Calculated properties

r²SCAN+rVV10 predicts that a surface Hf atom (bonded to 5 O, and to Cl of the adsorbate; 1.7 Å below the adsorbate-free surface's top heavy atom) beside reacted SiMe3Cl (split into C3H9Si (on O) and Cl (on Hf)) on bare amorphous HfO2 (coverage 0.84 per nm²) (remark: one small patch, and a learned potential made the glass; other products may be lower) has a shortest bond length Hf-O of 2.03 Å, a longest bond length Hf-O of 2.22 Å and a bond length Hf-Cl (to the adsorbate) of 2.39 Å.